Calculated properties

[DFT-r2SCAN] Co3 Ru1 Si8 (#69), neutral Co vacancy (site 1 of 2), 24-atom cell, from the pure elements: defect formation energy = 2.02 eV